Calculated properties

Q: What does DFT-r2SCAN give for La2Ni3PdSi4 [P-4m2, #115]?
A: The E_form is -0.81 eV/atom.

Task: estimate the DFT-r2SCAN result for K3PuO4 [Cmmm, #65].
Answer: electron effective mass along b 25 m0